First-principles data

Within HSE06, a P atom occupying an O lattice site (PO) in indium gallium zinc oxide (InGaZnO4) (space group #10) (Ga and Zn ordered in rows, charge +2, spin 1/2, on the O site with 2 Ga and 2 Zn at a mean 2.03 Å, about C1 symmetry) (remark: this charge is never the stable one) is found to have a total gallium spin population of 0.05 electrons, a total indium spin population of 0.01 electrons, a total oxygen spin population of 0.33 electrons, a total phosphorus spin population of 0.49 electrons and a total zinc spin population of 0.12 electrons. Si on Ga's site next to interstitial O in beta-Ga2O3 (space group C2/m) (charge 0, spin 1/2, on the Ga site with 4 O at a mean 1.84 Å, about C1 symmetry) was studied in PBEsol on HSE06 geometries (remark: this charge is never the stable one), where its total gallium spin population equals -0.01 electrons, its total oxygen spin population equals 1.01 electrons and its total silicon spin population equals -0.01 electrons. Within HSE06, Ti in an interstitial position (Ti(i)) in wurtzite GaN (charge +3, spin 1/2, about Cs symmetry) is found to have a total gallium spin population of 0.07 electrons, a total nitrogen spin population of 0.09 electrons and a total titanium spin population of 0.84 electrons.